| compound | symmetry | method | bulk modulus [GPa] |
|---|---|---|---|
| GeRhTe₃ | R-3, No. 148 | r²SCAN+rVV10 | 37 |